Simulation summary

DFT-PBE gives a two-dimensional (2D) nanosheet of InI (uniaxial strain of +1% in the sheet plane, transverse to the shortest primitive vector, no Poisson relaxation) (remark: doubtful) a me* of 0.24 m0.
r2SCAN+rVV10 predicts that Pb₂SSe (Amm2) (remark: doubtful) has a me* of 0.18 m0.
revPBE gives HgZnGa4S8 (C2) (at 6 GPa) a me* of 0.21 m0.
DFT-PBE gives AgF₂H (R-3m) a me* of 0.58 m0.
DFT-PBEsol gives YScInN₃ (Cm) ([001]–[010] shear strain: +4.5%) a me* of 0.36 m0.
GLLB-SC predicts that Cs2PNO6 (Pm) (remark: doubtful) has a me* of 4.55 m0.
DFT-PBE predicts that GeBi₃SbS₇ (P3m1) ((0001)-plane biaxial strain: -3%) has a me* of 0.23 m0.
DFT-PBE predicts that LiAuTa2O6 (R3) (on the lattice of LiAgTa2O6) has a me* of 0.77 m0.
GLLB-SC predicts that HfZrSn2S8 (C2/m) (+1% uniaxial strain along [010]) has a me* of 0.26 m0.
DFT (LDA) gives NaSbF₄ (R-3m) (remark: doubtful) a me* of 1.47 m0.
DFT-PBE gives PbAl2ZrO6 (R32) a me* of 1.40 m0.
r2SCAN+D3(BJ) gives SnF₄ (I4/mmm) (+1.6% biaxial strain parallel to (001), zero out-of-plane strain) a me* of 0.57 m0.
DFT-PBEsol predicts that alpha-Bi₂O₃ has a me* of 0.99 m0.
In the lab, CdSe (P63mc) shows an electron mass of 0.13 m_e (mean value). DFT-PBEsol predicts that wurtzite CdSe has a me* of 0.05 m0.
DFT-PBE predicts that Ta₃NbO₁₀ (Pm) ([100]–[010] shear strain: +4.5%) has a me* of 0.67 m0.
DFT (LDA) gives CdZnSn₂O₆ (R3) ([0001]–[11-20] shear strain: +3.6%) a me* of 0.14 m0.